m-phase HfO₂(001) film between TiN(111) contacts, Ti atom (bonded to 1 H at 1.95 Å, 3 N at 2.03 to 2.10 Å and 1 O at 2.21 Å; bonded to the added H; in the electrode's outer plane) at interstitial H (0.9 Å outside the electrode's outer plane) in a stack by PBEsol ΔSCF on r2SCAN geometries (remark: atoms' shifts narrowly missed their lab check; one small model of the interface) => core-level Ti 2p binding-energy shift (relative to the same atom without the defect) 0.05 eV, initial-state part of the Ti 2p shift (relative to the same atom without the defect) 0.05 eV, final-state (screening) part of the Ti 2p shift (relative to the same atom without the defect) 0.00 eV
4H-silicon carbide, oxygen atom occupying a carbon lattice site paired with a titanium atom occupying a silicon lattice site, 4H polytype, charge 0, on the C site with 4 Si at 1.88 to 1.90 Å and the Si site with 4 C at 1.88 to 1.89 Å, atom: Ti with 3 C at 2.00 to 2.24 Å and 1 O at 2.10 Å, part of the defect by r2SCAN ΔSCF (remark: such values missed their lab check, which had only other elements; the ground state's spin is unsure) => core-level Ti 2p binding-energy shift (relative to Ti on Si's site at charge 0) -0.44 eV, initial-state part of the Ti 2p shift (relative to Ti on Si's site at charge 0) 0.02 eV, final-state (screening) part of the Ti 2p shift (relative to Ti on Si's site at charge 0) -0.46 eV
β-Si3N4 (P63/m), P on Si's site next to Ti on Si's site, charge +1, atom: Ti with 4 N at 1.86 to 1.94 Å, part of the defect by r2SCAN ΔSCF (remark: such values missed their lab check, which had only other elements) => core-level Ti 2p binding-energy shift (relative to Ti on Si's site at charge 0) 0.62 eV, initial-state part of the Ti 2p shift (relative to Ti on Si's site at charge 0) 0.69 eV, final-state (screening) part of the Ti 2p shift (relative to Ti on Si's site at charge 0) -0.07 eV
monoclinic hafnium oxide, barium atom occupying a hafnium lattice site paired with a titanium atom occupying a hafnium lattice site, charge -2, atom: Ti with 6 O at 1.76 to 2.16 Å, part of the defect by PBEsol ΔSCF on r2SCAN geometries (remark: such values missed their lab check, which had only other elements) => core-level Ti 2p binding-energy shift (relative to Ti on Hf's site at charge 0) -0.78 eV